Relaxed structures from a DFT study of the aqueous equilibrium [Ce(H2O)9]⁴⁺ + Br⁻ ⇌ [CeBr(H2O)8]³⁺ + H2O

They can include metastable forms and fragments. Learned potentials proposed many of the starting structures.

A dissolved species (1 Br, 1 Ce, 16 H and 8 O atoms, charge +3, singlet), relaxed in B3LYP-D4 in a continuum of water:
26
pbc="F F F"
Ce 0.032 0.082 -0.262
Br 0.479 0.635 -2.987
O -1.199 -1.86 -1.051
O 1.539 -1.712 -1.15
O -2.224 0.701 -1.159
O -1.827 -0.114 1.373
O 0.521 1.274 1.892
O 0.696 -1.606 1.411
O 2.352 0.854 -0.127
O -0.198 2.528 -0.4
H -0.698 -2.691 -1.108
H -2.049 -2.066 -0.627
H 2.041 -1.613 -1.974
H 2.155 -2.084 -0.496
H -2.398 1.648 -1.289
H -2.587 0.247 -1.937
H -2.694 -0.148 0.934
H -1.803 -0.852 2.005
H 1.405 1.143 2.274
H -0.114 1.116 2.61
H 0.58 -1.353 2.342
H 0.281 -2.481 1.315
H 3.05 0.461 -0.677
H 2.514 1.813 -0.113
H -0.02 3.086 -1.175
H 0.165 2.989 0.375

A dissolved species (1 Br, 1 Ce, 14 H and 7 O atoms, charge +3, singlet), relaxed in B3LYP-D4 in a continuum of water:
23
pbc="F F F"
Ce 0.011 0.332 -0.286
Br -0.207 2.417 -2.119
O -1.932 1.596 0.527
O -1.353 -1.308 0.916
O 1.496 -1.353 0.676
O 2.213 1.374 -0.27
O 0.388 1.05 2.016
O 1.095 -0.8 -2.124
O -1.768 -0.468 -1.77
H -0.188 0.675 2.704
H -1.703 -0.409 -2.738
H 2.059 -0.926 -2.088
H -2.258 -1.038 1.147
H -2.738 1.58 -0.017
H 1.552 -2.213 0.226
H 2.352 2.337 -0.269
H -2.218 1.377 1.431
H -2.096 -1.364 -1.577
H 2.835 1.006 0.381
H 1.423 -1.54 1.628
H 1.296 1.009 2.361
H -0.971 -1.709 1.715
H 0.712 -1.624 -2.47

A dissolved species (1 Br, 1 Ce, 18 H and 9 O atoms, charge +3, singlet), relaxed in B3LYP-D4 in a continuum of water:
29
pbc="F F F"
Ce -0.223 0.139 -0.097
Br -2.366 1.779 -1.002
O 1.742 -1.022 -1.115
O -0.959 -1.562 -1.776
O 0.084 0.716 -2.602
O 1.725 -0.009 1.498
O -2.507 -1.02 0.304
O -0.839 0.009 2.379
O -0.252 2.305 1.224
O -0.113 -2.187 0.858
O 1.741 1.738 -0.548
H 2.402 -1.28 -0.448
H 1.513 -1.837 -1.592
H -1.867 -1.871 -1.611
H -0.941 -1.208 -2.681
H -0.092 1.629 -2.882
H 0.985 0.519 -2.912
H 1.378 0.006 2.406
H 2.291 0.775 1.404
H -2.374 -1.794 0.877
H -3.234 -0.514 0.701
H -1.226 0.849 2.678
H -1.43 -0.693 2.695
H 0.592 2.473 1.678
H -0.483 3.137 0.78
H 0.455 -2.284 1.641
H 0.209 -2.844 0.218
H 1.451 2.623 -0.826
H 2.339 1.428 -1.248

A dissolved species (1 Br, 1 Ce, 16 H and 8 O atoms, charge +3, singlet), relaxed in B3LYP-D4 in a continuum of water:
26
pbc="F F F"
Ce 0.029 0.111 -0.304
Br 0.417 0.647 -3.043
O -1.237 -1.814 -1.089
O 1.513 -1.678 -1.234
O -2.237 0.771 -1.172
O -1.825 -0.098 1.34
O 0.525 1.259 1.875
O 0.695 -1.607 1.342
O 2.364 0.822 -0.221
O -0.13 2.556 -0.424
H -0.74 -2.643 -1.193
H -2.065 -2.032 -0.63
H 2.053 -1.53 -2.028
H 2.098 -2.098 -0.58
H -2.4 1.719 -1.31
H -2.609 0.316 -1.946
H -2.695 -0.125 0.906
H -1.798 -0.843 1.963
H 1.385 1.059 2.281
H -0.143 1.124 2.568
H 0.606 -1.371 2.28
H 0.262 -2.472 1.239
H 2.603 1.644 0.238
H 3.036 0.161 0.017
H 0.015 3.112 -1.206
H 0.279 3.011 0.333

A dissolved species (1 Br, 1 Ce, 16 H and 8 O atoms, charge +3, singlet), relaxed in B3LYP-D4 in a continuum of water:
26
pbc="F F F"
Ce -0.241 -0.134 0.136
Br -2.152 -1.458 1.712
O -1.62 1.835 0.65
O -0.263 1.506 -1.74
O -2.212 -0.317 -1.327
O 1.391 -1.545 1.283
O 1.494 -0.604 -1.581
O 1.646 1.451 0.499
O 0.114 0.555 2.519
O -0.265 -2.467 -0.78
H 0.592 1.398 2.597
H -2.093 0.08 -2.206
H 1.617 -1.56 -1.713
H -1.794 2.105 1.566
H -1.007 -2.715 -1.357
H 1.844 2.046 -0.244
H -0.337 2.447 -1.509
H 2.133 -1.895 0.762
H -2.774 -1.101 -1.438
H -0.127 -3.218 -0.178
H 2.489 1.03 0.737
H -2.449 1.96 0.158
H 1.762 -1.192 2.109
H 2.378 -0.219 -1.461
H -0.6 0.58 3.176
H 0.473 1.431 -2.369

A dissolved species (1 Br, 1 Ce, 14 H and 7 O atoms, charge +3, singlet), relaxed in B3LYP-D4 in a continuum of water:
23
pbc="F F F"
Ce -0.082 -0.348 -0.019
Br -0.399 -3.106 0.135
O 1.905 -0.567 1.335
O -2.52 -0.476 -0.14
O 1.412 1.43 -0.845
O -0.813 1.789 0.894
O -0.867 0.113 -2.26
O 1.621 -1.297 -1.507
O -0.794 -0.67 2.303
H 1.904 -0.156 2.216
H 2.768 -0.373 0.931
H -3.004 -0.695 0.674
H -2.97 -0.939 -0.866
H 1.891 1.942 -0.172
H 1.01 2.078 -1.449
H -1.734 1.831 1.208
H -0.676 2.577 0.34
H -0.213 0.246 -2.968
H -1.573 0.768 -2.396
H 2.06 -2.153 -1.371
H 2.314 -0.666 -1.769
H -0.715 0.106 2.885
H -0.524 -1.435 2.839

A dissolved species (1 Br, 1 Ce, 14 H and 7 O atoms, charge +3, singlet), relaxed in B3LYP-D4 in a continuum of water:
23
pbc="F F F"
Ce -0.35 0.09 -0.134
Br -2.735 0.945 -1.279
O 0.334 2.4 -0.298
O -1.343 1.27 1.756
O -1.916 -1.505 0.861
O 0.11 -2.144 -0.962
O 0.121 0.324 -2.522
O 0.779 -0.755 1.851
O 2.077 0.083 -0.569
H -1.778 2.137 1.685
H 0.354 -2.831 -0.318
H -0.357 0.889 -3.15
H 0.522 2.896 0.517
H 2.598 0.749 -0.089
H 1.682 -1.105 1.775
H -2.289 -2.22 0.317
H 1.068 0.412 -2.727
H 0.279 -1.391 2.392
H -2.631 -1.191 1.439
H 2.537 -0.765 -0.448
H 1.017 2.646 -0.946
H -0.8 1.301 2.563
H 0.72 -2.234 -1.714

A dissolved species (1 Br, 1 Ce, 14 H and 7 O atoms, charge +3, singlet), relaxed in B3LYP-D4 in a continuum of water:
23
pbc="F F F"
Ce -0.34 0.106 -0.148
Br -2.716 0.98 -1.298
O 0.393 2.401 -0.131
O -1.429 1.161 1.77
O -1.893 -1.556 0.767
O 0.092 -2.097 -1.061
O 0.183 0.5 -2.497
O 0.799 -0.721 1.827
O 2.091 0.016 -0.582
H -1.948 1.98 1.708
H 0.727 -2.167 -1.794
H -0.302 1.039 -3.142
H 0.551 2.838 0.724
H 2.644 0.636 -0.077
H 0.253 -1.211 2.466
H -2.293 -2.234 0.196
H 1.13 0.588 -2.7
H 1.616 -1.234 1.707
H -2.587 -1.264 1.382
H 2.517 -0.856 -0.507
H 1.108 2.679 -0.73
H -0.88 1.245 2.569
H 0.284 -2.83 -0.45

A dissolved species with 12 outer waters (1 Br, 1 Ce, 40 H and 20 O atoms, charge +3, singlet), relaxed in B3LYP-D4 in a continuum of water:
62
pbc="F F F"
Ce -0.75 1.177 -0.737
Br -0.766 2.33 -3.38
O -2.548 -0.259 -1.566
O 0.009 -0.595 -2.375
O -2.846 2.551 -1.059
O -2.39 1.108 1.089
O 0.39 1.684 1.358
O -0.268 -0.917 0.434
O 1.659 1.326 -1.16
O -0.18 3.6 -0.436
H -2.267 -1.206 -1.474
H -3.374 -0.21 -1.028
H 0.792 -0.378 -2.943
H 0.218 -1.449 -1.964
H -3.186 2.853 -0.201
H -2.869 3.316 -1.655
H -3.184 0.533 0.952
H -2.098 1.006 2.028
H 1.223 1.179 1.566
H -0.143 1.638 2.184
H -0.149 -0.995 1.414
H -0.837 -1.677 0.114
H 2.098 2.103 -0.726
H 2.093 0.491 -0.83
H -0.319 4.19 -1.194
H 0.767 3.712 -0.173
O 2.452 -1.087 -0.253
H 1.512 -1.204 0.007
H 2.577 -1.729 -0.987
O -4.459 -0.462 0.358
H -5.388 -0.194 0.418
H -4.428 -1.431 0.541
O 0.429 -1.079 3.071
H 0.589 -1.94 3.484
H 1.31 -0.662 2.942
O 3.881 2.82 2.313
H 3.651 3.299 3.127
H 4.846 2.896 2.242
O -1.771 -2.712 -0.756
H -2.529 -3.102 -0.271
H -1.207 -3.431 -1.138
O 2.524 3.575 0.033
H 3.014 3.384 0.869
H 3.08 4.187 -0.473
O 2.2 0.257 -3.742
H 2.98 -0.318 -3.687
H 2.297 0.878 -2.994
O 2.609 0.361 2.124
H 2.915 -0.121 1.331
H 3.196 1.143 2.237
O -4.087 -3.183 0.702
H -3.984 -3.489 1.618
H -4.782 -3.749 0.328
O -1.21 1.014 3.485
H -1.417 1.377 4.359
H -0.688 0.188 3.613
O 2.36 -2.965 -2.316
H 2.248 -2.501 -3.162
H 3.119 -3.554 -2.455
O 0 -4.438 -1.875
H 0.246 -5.198 -1.325
H 0.839 -3.943 -2.014

A dissolved species with 12 outer waters (1 Br, 1 Ce, 40 H and 20 O atoms, charge +3, singlet), relaxed in B3LYP-D4 in a continuum of water:
62
pbc="F F F"
Ce 0.693 -0.317 -1.316
Br 1.886 -0.314 -3.96
O -0.605 -2.111 -2.376
O 1.968 -2.49 -1.717
O -0.939 0.801 -2.774
O -1.619 -0.171 -0.379
O 0.496 1.192 0.621
O 0.436 -1.882 0.597
O 2.899 -0.165 -0.464
O 1.575 1.93 -1.791
H -0.134 -2.957 -2.316
H -1.548 -2.268 -2.113
H 2.741 -2.445 -2.3
H 2.232 -3.037 -0.938
H -1.729 1.28 -2.391
H -0.637 1.321 -3.534
H -2.282 -0.761 -0.782
H -1.672 -0.323 0.577
H 0.447 0.708 1.484
H -0.292 1.808 0.573
H 0.514 -1.417 1.473
H -0.421 -2.378 0.625
H 3.098 0.689 -0.007
H 3.378 -0.869 0.073
H 1.807 2.123 -2.712
H 1.179 2.774 -1.413
O -3.136 -2.329 -1.404
H -3.72 -2.901 -1.927
H -2.881 -2.842 -0.598
O 4.219 -1.794 1.126
H 3.676 -2.611 1.147
H 3.993 -1.289 1.939
O 3.086 2.021 1.153
H 3.441 2.902 0.963
H 2.115 2.071 1.013
O 3.388 0.048 3.061
H 3.417 0.859 2.502
H 3.825 0.277 3.895
O -3.084 2.028 -1.742
H -3.517 2.683 -2.31
H -3.762 1.323 -1.568
O 2.404 -3.803 0.64
H 2.223 -4.739 0.811
H 1.586 -3.308 0.865
O -1.512 2.926 0.349
H -2.032 3.222 1.134
H -2.156 2.627 -0.334
O -1.877 -3.368 0.781
H -2.3 -3.246 1.647
H -1.651 -4.312 0.747
O -4.873 0.011 -1.303
H -5.322 0.08 -0.447
H -4.385 -0.837 -1.264
O 0.733 -0.389 2.791
H 0.208 -0.433 3.603
H 1.681 -0.265 3.054
O -2.956 3.709 2.553
H -3.257 4.631 2.509
H -2.446 3.661 3.377
O 0.535 4.181 -0.889
H 1.111 4.62 -0.245
H -0.246 3.861 -0.371

A dissolved species with 12 outer waters (1 Br, 1 Ce, 38 H and 19 O atoms, charge +3, singlet), relaxed in B3LYP-D4 in a continuum of water:
59
pbc="F F F"
Ce -0.146 1.237 -0.379
Br 0.773 3.868 -0.929
O -2.359 2.273 -0.335
O -1.854 -0.599 -0.572
O 0.366 -0.628 1.118
O 2.142 1.358 0.411
O -0.368 2.091 1.831
O 1.112 -0.197 -1.805
O -0.814 1.631 -2.68
H -1.288 2.038 2.196
H -0.028 1.731 -3.276
H 1.754 -0.84 -1.393
H -2.258 -0.731 0.333
H -3.009 1.833 -0.934
H 0.196 -1.504 0.702
H 2.802 2.003 0.116
H -2.758 2.225 0.572
H -1.402 0.974 -3.137
H 2.627 0.582 0.812
H -0.049 -0.651 2.006
H 0.274 1.767 2.527
H -1.377 -1.436 -0.756
H 0.553 -0.756 -2.429
O 1.554 1.62 -4.004
H 1.784 0.929 -3.354
H 1.559 1.167 -4.862
O -3.019 1.836 2.243
H -3.18 0.862 2.229
H -3.665 2.231 2.848
O -2.436 -0.131 -3.974
H -2.669 0.11 -4.884
H -3.222 0.072 -3.418
O -3.969 0.582 -1.847
H -4.877 0.377 -1.575
H -3.39 -0.065 -1.385
O 1.326 1.154 3.663
H 0.881 0.304 3.837
H 2.135 0.916 3.181
O -0.072 -2.827 -0.514
H 0.898 -2.82 -0.67
H -0.279 -3.697 -0.14
O -0.767 -0.96 3.661
H -0.546 -1.805 4.084
H -1.166 -0.419 4.362
O 3.475 -0.707 1.452
H 4.434 -0.501 1.605
H 3.132 -1.039 2.296
O -2.927 -0.858 1.879
H -2.229 -1.078 2.537
H -3.638 -1.503 2.008
O 2.621 -2.117 -0.723
H 3.023 -1.713 0.086
H 3.356 -2.466 -1.25
O -0.312 -1.804 -3.344
H -1.149 -1.338 -3.562
H -0.534 -2.447 -2.649
O 6.096 -0.085 1.74
H 6.251 0.718 2.263
H 6.631 -0.767 2.178

A dissolved species with 12 outer waters (1 Br, 1 Ce, 38 H and 19 O atoms, charge +3, singlet), relaxed in B3LYP-D4 in a continuum of water:
59
pbc="F F F"
Ce 0.242 1.197 -0.329
Br 0.474 3.235 -2.29
O -1.315 2.884 0.424
O -1.422 -0.184 0.821
O 1.344 -0.791 0.51
O 2.575 1.798 -0.159
O 0.684 1.698 1.951
O 1.107 -0.077 -2.213
O -1.673 0.683 -1.853
H -0.028 1.826 2.614
H -1.514 0.852 -2.796
H 2.091 0.038 -2.315
H -2.286 0.215 1.121
H -2.197 2.849 -0.028
H 1.123 -1.569 -0.049
H 3.119 1.397 -0.888
H -1.508 2.836 1.393
H -1.917 -0.29 -1.782
H 2.987 1.537 0.702
H 1.141 -1.065 1.443
H 1.576 1.536 2.361
H -1.091 -0.705 1.569
H 0.933 -1.039 -2.085
O 4.181 2.235 -4.366
H 3.939 1.846 -5.222
H 5.107 2.507 -4.476
O 3.23 1.2 2.43
H 3.369 0.281 2.789
H 3.799 1.788 2.95
O 0.384 -2.634 -1.301
H 0.657 -3.37 -1.869
H -0.583 -2.484 -1.462
O -3.694 0.955 1.639
H -4.453 0.384 1.835
H -3.925 1.46 0.825
O 0.741 -1.902 2.874
H 0.385 -2.708 2.417
H 0.053 -1.6 3.487
O -1.745 2.318 3.056
H -2.015 2.977 3.713
H -2.554 1.816 2.812
O -2.205 -1.877 -1.458
H -2.437 -1.813 -0.517
H -2.954 -2.345 -1.911
O 3.389 -1.296 3.436
H 2.473 -1.624 3.28
H 3.963 -1.905 2.948
O -3.664 2.295 -0.757
H -3.166 1.693 -1.352
H -4.244 2.831 -1.319
O -0.028 -3.955 1.278
H -0.956 -4.233 1.312
H 0.085 -3.561 0.387
O -4.184 -3.147 -2.803
H -5.024 -2.66 -2.822
H -4.416 -4.018 -2.443
O 3.699 0.587 -2.279
H 3.936 1.159 -3.056
H 4.412 -0.061 -2.182
